First-principles data

At the BEEF-vdW on rescaled rev-vdW-DF2 geometries level, H_Si in MoSi2(112) (tetragonal phase, Si termination, depth 2.5 Å) (H displaced to one side of the vacant site, energy includes forming the vacancy) (remark: the same calculation in rev-vdW-DF2 missed its lab check on pure metals; metastable, as a structure with a displaced host atom lies lower) shows a substitution energy (H taken from gaseous ½ H2, Si returned to solid Si) of 1.95 eV and a segregation energy (from the like site 4.4 Å deep, negative if this site is favored) of -0.68 eV. According to BEEF-vdW on rescaled rev-vdW-DF2 geometries, the Si-terminated (021) surface of C49-TiSi2 containing one Nb-on-Ti point defect at a depth of 4.5 Å (a shortest, c intermediate, b longest axis) (remark: the same calculation in rev-vdW-DF2 missed its lab check on pure metals; the real surface would probably be partly covered by its own adatoms) has a substitution energy (Nb taken from solid Nb, Ti returned to solid Ti) of 0.26 eV. According to rev-vdW-DF2, Co/Si-terminated CoSi2(110) with one Si atom 3.8 Å below the surface replaced by Hf (remark: this method missed its lab check on pure metals) has a substitution energy (Hf taken from solid Hf, Si returned to solid Si) of 0.29 eV. At the RPBE on rescaled rev-vdW-DF2 geometries level, the Cu(110) slab with a single Nb-for-Cu substitution at 2.5 Å depth (remark: the same calculation in rev-vdW-DF2 missed its lab check on pure metals) shows a substitution energy (Nb taken from solid Nb, Cu returned to solid Cu) of 0.96 eV and a segregation energy (from the like site 3.7 Å deep, negative if this site is favored) of -0.20 eV.